{"compound": "Nb3BP", "space_group": "Cmcm", "method": "r²SCAN", "enthalpy of formation [eV per atom]": -0.81}
{"compound": "Ca2MgAl3", "space_group": "R-3m", "method": "r²SCAN", "distance between the nearest magnesium and aluminum atoms [Å]": 2.88, "distance between the nearest calcium and aluminum atoms [Å]": 3.37}
{"compound": "SnSbSe2", "space_group": "P2_1/m", "method": "r²SCAN+rVV10", "D(EF) with spin-orbit interaction [per eV per atom]": 0.18}
{"compound": "Ti6Zn2CN", "space_group": "Fm-3m", "method": "r²SCAN", "enthalpy of formation [eV per atom]": -0.78}
{"compound": "Y3Te2Se", "space_group": "I4/mmm", "method": "r²SCAN+rVV10", "wavelength of the dip in R(λ) [nm]": 440, "reflectance at the local minimum of the reflection spectrum [%]": 14}
{"compound": "Ba2LuCu3O6", "space_group": "P4/mmm", "method": "r²SCAN+U", "average Bader volume of Ba [Å3]": 23.6, "average Bader volume of Lu [Å3]": 11.4, "average Bader volume of Cu [Å3]": 13.7, "average Bader volume of O [Å3]": 12.5}
{"compound": "GdPdSn", "space_group": "Pnma", "method": "r²SCAN", "shear modulus G [GPa]": 38.8, "modulus of elasticity [GPa]": 103, "lateral contraction ratio ν": 0.32, "density [g cm⁻³]": 9.42, "bulk modulus of elasticity [GPa]": 95.3, "universal elastic anisotropy index": 0.25}
{"compound": "InAlIrO6", "space_group": "P-31c", "method": "r²SCAN", "absolute value of the nuclear quadrupole coupling constant of aluminum [MHz]": 1.32, "maximum aluminum nuclear quadrupole resonance (NQR) frequency [MHz]": 0.394, "principal EFG component Vzz at the O site [×10²¹ V/m²]": 7.49, "ηQ(O)": 0.44, "absolute value of the nuclear quadrupole coupling constant of oxygen [MHz]": 4.64, "maximum oxygen nuclear quadrupole resonance (NQR) frequency [MHz]": 1.34}
{"compound": "MgPd6In5", "space_group": "Cmmm", "method": "r²SCAN", "N(EF) [per eV per atom]": 0.31}
{"compound": "Ag3BO3", "space_group": "P6_3/mmc", "method": "r²SCAN+rVV10", "mean Bader charge on silver atoms [e]": 0.61, "mean Bader charge on boron atoms [e]": 2.40, "mean Bader charge on oxygen atoms [e]": -1.41}
{"compound": "YCu2Sn2", "space_group": "P2_1/m", "method": "r²SCAN", "real dielectric function ε1(633 nm)": -0.62, "ε″(633 nm)": 22}
{"compound": "ZrIrBi", "space_group": "F-43m", "method": "r²SCAN", "electron effective mass [m₀]": 0.11}
{"compound": "RhPt", "space_group": "I4_1/amd", "method": "r²SCAN", "ρ × λ (worst axis) [×10⁻¹⁶ Ω m²]": 4.70}
{"compound": "CaPd2SiAs", "space_group": "I4mm", "method": "r²SCAN", "remark": "metallic, and in good metals electrons carry most of the heat", "κe (Wiedemann–Franz, 300 K) [W/(m·K)]": 25, "bulk-to-shear modulus ratio": 2.96, "longitudinal acoustic velocity [km s⁻¹]": 4.88, "shear-wave speed cs [km s⁻¹]": 2.36, "mean sound speed [km s⁻¹]": 2.65, "Debye temperature [K]": 301, "κph,min [W/(m·K)]": 0.78}
{"compound": "Na2Mg2US6", "space_group": "C2/m", "method": "r²SCAN shifted to the HSE06 gap", "calculated absorption onset relative to the band gap [eV]": 0.36, "direct absorption onset at α = 10 μm⁻¹ [eV]": 2.91, "589 nm absorption coefficient due to k-conserving transitions [per μm]": 0.00, "η_max of an ideal 0.5 μm thick solar cell (direct transitions only) [%]": 9.4}
{"compound": "Sr4Sn2Bi5", "space_group": "P2/m", "method": "r²SCAN+rVV10", "elastic stiffness C46 [GPa]": 3.1}
{"compound": "MgTa4Ru5", "space_group": "P4/mmm", "method": "r²SCAN", "V/N [Å3/atom]": 15.7}
{"compound": "BaAu2Si2", "space_group": "Fddd", "method": "r²SCAN", "Ba 5p orbital occupancy per atom": 6.0, "DOS-weighted average of E − EF over occupied Ba 5p states [eV]": -13.76, "Au 5d orbital occupancy per atom": 9.6, "DOS-weighted average of E − EF over occupied Au 5d states [eV]": -5.31, "Si 3p orbital occupancy per atom": 3.2, "DOS-weighted average of E − EF over occupied Si 3p states [eV]": -3.54}
{"compound": "V2FeCo2", "space_group": "Cmc2_1", "method": "r²SCAN", "V/N [Å3/atom]": 11.8}
{"compound": "Rb2SbBr5", "space_group": "I4mm", "method": "r²SCAN+rVV10 shifted to the HSE06 gap", "direct absorption onset at α = 1 μm⁻¹ [eV]": 3.69, "calculated absorption onset relative to the band gap [eV]": 0.28, "direct absorption onset at α = 10 μm⁻¹ [eV]": 3.76, "589 nm absorption coefficient due to k-conserving transitions [per μm]": 0.00, "η_max of an ideal 0.5 μm thick solar cell (direct transitions only) [%]": 0.5}
{"compound": "Fr2ThSe3", "space_group": "C2/m", "method": "r²SCAN+rVV10", "distance between the nearest thorium and selenium atoms [Å]": 2.94, "distance between the nearest francium and selenium atoms [Å]": 3.44}
{"compound": "K2S2", "space_group": "P63/mmc", "method": "r²SCAN+rVV10 shifted to the HSE06 gap", "static index of refraction (electronic only)": 1.83, "electronic dielectric constant": 3.35, "refractive index at 589 nm": 1.90, "optical birefringence (λ → ∞)": 0.277, "birefringence (λ = 589 nm)": 0.328, "direct absorption onset at α = 1 μm⁻¹ [eV]": 2.78}
{"compound": "Rb3NpF8", "space_group": "I4/mmm", "method": "r²SCAN+U", "site-projected magnetic moment of Np [Bohr magnetons]": 1.80}
{"compound": "Cs2Ce(PO4)2", "space_group": "P-3m1", "method": "HSE06", "calculated E_gap [eV]": 3.20}
{"compound": "C3H10CdNO7P", "space_group": "Cc", "method": "r²SCAN+rVV10", "mean Bader charge on nitrogen atoms [e]": -1.12, "mean Bader charge on hydrogen atoms [e]": 0.39, "mean Bader charge on cadmium atoms [e]": 1.43, "mean Bader charge on carbon atoms [e]": 0.56, "mean Bader charge on phosphorus atoms [e]": 3.69, "mean Bader charge on oxygen atoms [e]": -1.37}
{"compound": "CuV2O6", "space_group": "C2/c", "method": "r²SCAN+U", "average Bader volume of Cu [Å3]": 9.3, "average Bader volume of V [Å3]": 7.4, "average Bader volume of O [Å3]": 15.5}
{"compound": "SrCe2Se4", "space_group": "I-42d", "method": "r²SCAN+rVV10", "principal EFG component Vzz at the Sr site [×10²¹ V/m²]": 2.49, "ηQ(Sr)": 0.00, "absolute value of the nuclear quadrupole coupling constant of strontium [MHz]": 18.4, "maximum strontium nuclear quadrupole resonance (NQR) frequency [MHz]": 3.06, "principal EFG component Vzz at the Se site [×10²¹ V/m²]": -2.92, "ηQ(Se)": 0.95}
{"compound": "ScPd12Sn3", "space_group": "P4/mmm", "method": "r²SCAN", "dNN(Pd–Pd) [Å]": 2.81, "distance between the nearest scandium and palladium atoms [Å]": 2.81, "distance between the nearest palladium and tin atoms [Å]": 2.82}
{"compound": "cubic spinel ZnAl2S4", "method": "r²SCAN", "principal EFG component Vzz at the Zn site [×10²¹ V/m²]": 0.00, "principal EFG component Vzz at the Al site [×10²¹ V/m²]": -0.178, "ηQ(Al)": 0.00, "absolute value of the nuclear quadrupole coupling constant of aluminum [MHz]": 0.631, "maximum aluminum nuclear quadrupole resonance (NQR) frequency [MHz]": 0.189, "principal EFG component Vzz at the S site [×10²¹ V/m²]": 2.87}
{"compound": "C28H22N8O6", "space_group": "P-1", "method": "r²SCAN+rVV10", "average Bader volume of C [Å3]": 9.0, "average Bader volume of H [Å3]": 5.6, "average Bader volume of O [Å3]": 15.7, "average Bader volume of N [Å3]": 15.3}
{"compound": "InSn2Te3", "space_group": "P-3m1", "method": "r²SCAN+rVV10", "elastic stiffness C11 [GPa]": 72.7, "elastic stiffness C12 [GPa]": 30.0, "elastic stiffness C13 [GPa]": 38.5, "elastic stiffness C33 [GPa]": 64.9, "elastic stiffness C44 [GPa]": 35.3, "elastic stiffness C14 [GPa]": 15.0}
{"compound": "LaPd2P", "space_group": "Cmcm", "method": "r²SCAN", "La 5d orbital occupancy per atom": 2.0, "DOS-weighted average of E − EF over occupied La 5d states [eV]": -2.79, "La 4f orbital occupancy per atom": 0.2, "DOS-weighted average of E − EF over occupied La 4f states [eV]": -2.19, "Pd 4d orbital occupancy per atom": 9.2, "DOS-weighted average of E − EF over occupied Pd 4d states [eV]": -3.45}